Task: estimate the B3LYP-D4/C-PCM with no outer waters result for [Co(C7H3NO4)(H2O)3] in aqueous solution (distorted octahedral, quartet, ligand bound by 2 carboxyl O and 1 ring N; ligand, in any protonation state: dipicolinate).
Answer: Co-N(ring) coordination bond length 2.043 angstrom, r(Co–O_carboxyl) 2.135 angstrom, distance from Co to the nearest coordinated water oxygen 2.095 angstrom and longest Co–O(H2O) bond 2.184 angstrom